{"formula": "BCl + H₃Si–SiH₃ insertion reaction", "xc": "CCSD(T) (Psi4, jul-cc-pV(D+d)Z)", "insertion barrier [kJ/mol]": 84.96, "reaction energy [kJ/mol]": -196.61, "singlet-triplet gap of the attacker [kJ/mol]": 244.62}
{"formula": "Ga(SH) + H₃Si–SnH₃ insertion reaction", "xc": "CCSD(T) (Psi4, jul-cc-pV(D+d)Z)", "insertion barrier [kJ/mol]": 116.23, "reaction energy [kJ/mol]": -56.80}
{"formula": "Al(CH₃) + H₃C–SiH₃ insertion reaction", "xc": "OrbMol (a learned potential, on PBE0 structures)", "insertion barrier [kJ/mol]": 137.57, "reaction energy [kJ/mol]": -104.26, "singlet-triplet gap of the attacker [kJ/mol]": 135.27}
{"formula": "CHCl + H₃Si–SiH₂OH insertion reaction", "xc": "OrbMol (a learned potential, on PBE0 structures)", "insertion barrier [kJ/mol]": -24.27, "reaction energy [kJ/mol]": -408.89, "singlet-triplet gap of the attacker [kJ/mol]": 23.38}
{"formula": "Al(SH) + H₃Si–SiH₃ insertion reaction", "xc": "r2SCAN (Psi4)", "insertion barrier [kJ/mol]": 77.76, "singlet-triplet gap of the attacker [kJ/mol]": 191.61}
{"formula": "the insertion of SiH(OH) into H3Si-SiH3", "xc": "OrbMol (a learned potential, on PBE0 structures)", "insertion barrier [kJ/mol]": 32.24, "reaction energy [kJ/mol]": -153.27, "singlet-triplet gap of the attacker [kJ/mol]": 178.46}
{"formula": "SiH(SiH₃) + H₃C–SiH₃ insertion reaction", "xc": "HSE06 (Psi4)", "insertion barrier [kJ/mol]": 26.78, "reaction energy [kJ/mol]": -230.80, "singlet-triplet gap of the attacker [kJ/mol]": 40.91}
{"formula": "AlCl + H₃Si–GeH₃ insertion reaction", "xc": "CCSD(T) (Psi4, jul-cc-pV(D+d)Z)", "insertion barrier [kJ/mol]": 135.26, "reaction energy [kJ/mol]": -57.11, "singlet-triplet gap of the attacker [kJ/mol]": 287.67}
{"formula": "insertion of InH into the H₃CH₂Si–Cl bond", "xc": "CCSD(T) at the basis limit", "insertion barrier [kJ/mol]": 74.27, "reaction energy [kJ/mol]": -51.41}
{"formula": "the insertion of BF into H3Si-GeH3", "xc": "CCSD(T) (Psi4, jul-cc-pV(D+d)Z)", "insertion barrier [kJ/mol]": 122.27, "reaction energy [kJ/mol]": -135.31, "singlet-triplet gap of the attacker [kJ/mol]": 336.80}
{"formula": "the insertion of BCl into H3C-SiH3", "xc": "OrbMol (a learned potential, on PBE0 structures)", "insertion barrier [kJ/mol]": 85.36, "reaction energy [kJ/mol]": -243.87, "singlet-triplet gap of the attacker [kJ/mol]": 203.64}
{"formula": "GeCl₂ + H₃C–SiH₃ insertion reaction", "xc": "CCSD(T) at the basis limit", "insertion barrier [kJ/mol]": 165.00, "reaction energy [kJ/mol]": -56.16, "singlet-triplet gap of the attacker [kJ/mol]": 273.47}